| crystal | space group | functional | calculated band gap [eV] |
|---|---|---|---|
| Cs2TiS4 | Cmcm, #63 | DFT-HSE06 | 1.8 |
| AlTaP2N6 | C2/c, #15 | an optimally tuned hybrid with spin-orbit coupling | 2.3 |